DFT results

surface reaction CH3N(C)CH2CH2N(C)CH2_ads → CH3N(C)CH2CH2NC_ads + CH2_ads at the Al/Co-terminated (110) surface of CoAl
functional: harmonic transition-state theory on rev-vdW-DF2
remark: this method missed its lab check on barriers
log10 of the forward rate constant in s⁻¹ (200 °C): 4.9
log10 of the forward rate constant in s⁻¹ (300 °C): 6.3
log10 of the forward rate constant in s⁻¹ (400 °C): 7.4
log10 of the backward rate constant in s⁻¹ (300 °C, per site at unit coverages): -0.2

surface reaction IrCl(CO)3(ads) + AlH2(ads) → Ir(CO)3(ads) + AlH2Cl(ads) on Al/Ir-terminated IrAl(110)
functional: harmonic transition-state theory on optB88-vdW//rev-vdW-DF2
remark: the same calculation in rev-vdW-DF2 missed its lab check on barriers; a bond is so stretched that an adsorbate may be little more than its pieces; the barrier may be far too high, as the path may not begin at the reactant's lowest pose; only an estimate, as no saddle converged
log10 of the forward rate constant in s⁻¹ (200 °C, per site at unit coverages): 5.0
log10 of the forward rate constant in s⁻¹ (300 °C, per site at unit coverages): 6.4
log10 of the forward rate constant in s⁻¹ (400 °C, per site at unit coverages): 7.4
log10 of the backward rate constant in s⁻¹ (300 °C, per site at unit coverages): -6.7

IrI2(ads) → IrI(ads) + I(ads) on the Ir(111) surface
functional: harmonic transition-state theory on optB88-vdW//rev-vdW-DF2
remark: the same calculation in rev-vdW-DF2 missed its lab check on barriers
log10 of the forward rate constant in s⁻¹ (200 °C): 9.7
log10 of the forward rate constant in s⁻¹ (300 °C): 10.2
log10 of the forward rate constant in s⁻¹ (400 °C): 10.5
log10 of the backward rate constant in s⁻¹ (300 °C, per site at unit coverages): 9.4

MoO2Cl2* → MoOCl2* + O* on Si-terminated tetragonal MoSi2(112) with 16.9 preadsorbed Si atoms/nm², 1.24 nm² cell
functional: harmonic transition-state theory on rev-vdW-DF2
remark: this method missed its lab check on clean surfaces' barriers; the surface itself rearranges; the layer rearranges into a lower form than its reference; the layer has a lower arrangement that the search missed; the saddle has no imaginary mode on a rigid slab; counts from the reactant's rearranged layer; the top may be too high, as its layer is in a higher form than the reactant's; the saddle is mainly another motion than the bond's breaking; may be too fast, as any rise to the separated fragments isn't counted; further bonds break past the saddle
log10 of the forward rate constant in s⁻¹ (200 °C): 9.8
log10 of the forward rate constant in s⁻¹ (300 °C): 10.1
log10 of the forward rate constant in s⁻¹ (400 °C): 10.2